According to r2SCAN+rVV10 shifted to the HSE06 gap, In3PS3 [Pmn21] has a refractive index at 589 nm (along a) of 2.72, a refractive index at 589 nm (along b) of 2.73 and a refractive index at 589 nm (along c) of 2.74.